Simulation summary

Q: What does r²SCAN give for the (31-1) face of α-NaVO3?
A: The surface energy is 0.49 J/m2.

Task: estimate the r²SCAN result for TiNb2C3 (P-3m1, no. 164).
Answer: elongation of the equilibrium shape 1, flatness of the equilibrium shape 1.002, share of the equilibrium shape on its main form of face 100 %, mean surface energy of the equilibrium shape 1.63 J/m², formation energy of a 5 nm particle -0.605 eV per atom and sphericity of the equilibrium shape 0.81

Q: What does r²SCAN give for the (110) face of CaSmAlO4 (I4mm, no. 107)?
A: The surface energy is 1.47 J/m2.

Task: estimate the HSE06 result for La3AgSiS7 (P63, no. 173).
Answer: theoretical least direct gap 2.91 eV and theoretical band gap with spin-orbit coupling 2.75 eV

Q: What does r²SCAN give for the (100) face of Lu2Mo4O15 (P21/c, no. 14) (remark: may be polar)?
A: The surface energy is 0.83 J/m2.

Task: estimate the r²SCAN+rVV10 result for the (100) face of sulvanite-type Cu3NbTe4 (remark: may be polar).
Answer: surface energy 0.68 J/m2

Task: estimate the r²SCAN result for the (10-10) face of NdGa3 (P63/mmc, no. 194).
Answer: work function 3.06 eV

Task: estimate the r²SCAN result for V16CSe15 (Fmm2, no. 42).
Answer: theoretical band gap 0.68 eV

Q: What does HSE06 give for CrSi15(CN2)8N16 (P1)?
A: The theoretical band gap is 3.22 eV.

Q: What does r²SCAN give for BaHfN2 (P4/nmm, no. 129)?
A: The holes' least distance to the next band, among the states near their edge is 0.00 eV, the hole mass in the lightest direction is 0.61 mₑ, the hole mass in the heaviest direction is 3.59 mₑ, the distance from the holes' edge to the other spin's is 0.00 eV and the holes' distance to the next band at their edge is 0.00 eV.

Q: What does r²SCAN give for the (001) surface of monoclinic Cu2GeS3 (Cc) (remark: may be polar)?
A: The surface energy is 0.40 J/m2.

Q: What does r²SCAN give for Zn2AuAlS4 (I-42m)?
A: The electronic permittivity is 6.08, the lowest optical vibration at Γ is 22 cm⁻¹ and the highest vibration at Γ, with the longitudinal shift is 483 cm⁻¹.

Task: estimate the r²SCAN+U with 5 eV on Ni result for the (10-3) face of Na2Ni3O5 (P-1, no. 2) (on: cation, u: Ni 5).
Answer: adsorption energy of CO on a metal or metalloid ion -0.37 eV, adsorption energy of H2O on a metal or metalloid ion -0.70 eV and adsorption energy of CO on a metal or metalloid ion less that of H2O 0.33 eV

Task: estimate the r²SCAN+rVV10 result for BaZnF4 (Cmc21, no. 36).
Answer: magnetic moment 0.00 μB/atom

Task: estimate the DD-r²SCANH with spin-orbit coupling result for Cu2CdSiTe2Se2 (Fmm2).
Answer: excess of the least direct gap over the band gap by DD-r2SCANH 0.00 eV

Q: What does r²SCAN give for Bi7V8ReO32 (P1)?
A: The formation energy is -2.06 eV/atom.

Q: What does r²SCAN+rVV10 give for LiAl5O8 (F-43m)?
A: The volume is 8.8 Å³/atom.

Q: What does r²SCAN give for Ca4LaBi3O (P-31m, no. 162)?
A: The magnetic moment is 0.00 μB/atom.

Task: estimate the optB86b-vdW result for hexagonal GeSb4Te7 (P-3m1).
Answer: formation energy -0.12 eV/atom
In experiments on it, the formation enthalpy is -135.32 kJ/mol, or -0.11687 eV/atom (layered tetradymite-like, 298 K, silver-saturated, extrapolated from 455-505 K, EMF of galvanic cells).

Q: What does HSE06 give for cuprite-type Au2O (treated as non-magnetic)?
A: The volume is 17.7 Å³/atom.

Q: What does r²SCAN give for Va(Sr)× in NaSrAu2In2 (Pmn21, no. 31)?
A: The change of the net moment by a vacancy is 0.00 μB.

Task: estimate the r²SCAN result for CuHg2AlTe4 (Pmn21, no. 31).
Answer: shear modulus 19 GPa and Young's modulus 49 GPa

Task: estimate the r²SCAN result for CsAlTiO4 (Imm2, no. 44).
Answer: formation energy -3.08 eV/atom

Q: What does r²SCAN give for Hf6C5N (C2/m, no. 12)?
A: The volume is 12.3 Å³/atom.

Q: What does r²SCAN give for Y4ZnN3 (P63/mmc, no. 194) (remark: the magnetic order is undecided)?
A: The largest atomic moment is 0.11 μB, the magnetisation is 0.05 T and the size of the spin polarisation at Fermi level is 28 %.

Task: estimate the r²SCAN+rVV10 result for LiGe (I41/a, no. 88).
Answer: magnetic moment 0.00 μB/atom

Task: estimate the RPBE result for the (112) face of SrPtIn4 (Cmcm, no. 63).
Answer: adsorption energy of N by RPBE 0.96 eV

Task: estimate the a search for surface states (r²SCAN) result for Zn2Si2AsP3 (C2) (remark: may differ on a face or cut of like energy).
Answer: theoretical reach of empty surface states into the gap 0.59 eV, theoretical reach of filled surface states into the gap 0.00 eV and theoretical part of the gap that surface states fill 0.59 eV

Q: What does r²SCAN+rVV10 give for Be5Te3Se2 (I-4m2, no. 119)?
A: The bulk modulus is 68 GPa.

Q: What does r²SCAN+rVV10 give for the (11-21) face of Cs3K (P63/mmc, no. 194) (remark: perhaps lowered by a distortion)?
A: The surface energy is 0.11 J/m2.

Q: What does RPBE give for the (111) face of ZrZn2Sn (P4/mmm, no. 123) (remark: on (111), O next to Zr, H to Zn and Zr)?
A: The barrier to splitting gaseous H2O in RPBE is 0.36 eV, the barrier to splitting adsorbed H2O in RPBE is 0.81 eV, the transition-state energy for splitting H2O in RPBE is 0.36 eV and the energy of H2O's fragments side by side in RPBE is -0.85 eV.

Task: estimate the r²SCAN result for the (110) surface of rock-salt PbTe (Fm-3m).
Answer: surface energy 0.28 J/m2